Computed values

Crystal  Symmetry  Method  D(E) averaged from about 0.2 eV below to about 0.2 eV above EF [states/eV per atom]  Shear modulus (VRH average) [GPa]  Hill-averaged Young's modulus [GPa]  Elastic stiffness coefficient c11 [GPa]  Elastic stiffness coefficient c12 [GPa]  Elastic stiffness coefficient c44 [GPa]
Ti3Ge  No. 223  r2SCAN  1.421  59.60  155.5  234.7  81.36  50.32